Computed values

Within r²SCAN, γ-CaP₂O₆ (remark: signs depend on the cell's orientation) is found to have a piezoelectric stress coefficient (e11) of -0.20 C/m², a piezoelectric stress coefficient (e12) of 0.06 C/m², a piezoelectric stress coefficient (e13) of 0.05 C/m², a piezoelectric stress coefficient (e15) of -0.01 C/m², a piezoelectric stress coefficient (e24) of 0.11 C/m² and a piezoelectric stress coefficient (e26) of 0.15 C/m².
Within r²SCAN, monoclinic Li₂In₂SiS₆ in Cc, monoclinic (remark: signs depend on the cell's orientation) is found to have a piezoelectric stress coefficient (e11) of 0.17 C/m², a piezoelectric stress coefficient (e12) of -0.04 C/m², a piezoelectric stress coefficient (e13) of -0.06 C/m², a piezoelectric stress coefficient (e15) of 0.08 C/m², a piezoelectric stress coefficient (e24) of 0.16 C/m² and a piezoelectric stress coefficient (e26) of -0.16 C/m².